DFT results

At the DFT (PBEsol) level, a (100)-oriented tetragonal BaMgO<sub>2</sub> surface (space group P4/nmm) (thickness t = 11.8 Å) shows an electron affinity of 1.27 eV.

At the HISS level, a (110)-oriented tetragonal Al<sub>2</sub>SiS surface (space group I-42d) (thickness t = 11.7 Å) shows an electron affinity of 4.27 eV.

At the DFT (r2SCAN) level, a (110)-oriented orthorhombic BeCd<sub>2</sub>O<sub>3</sub> surface (space group Cmc2<sub>1</sub>) (thickness t = 15.0 Å) shows an electron affinity of 4.85 eV.

According to hybrid DFT (HSE06), a neutral vacant tin site (Vac<sub>Sn</sub>) (6-fold site) in a sheet of Sn<sub>2</sub>S<sub>3</sub> (30 atoms/cell) (remark: doubtful) has an electron affinity of 4.21 eV.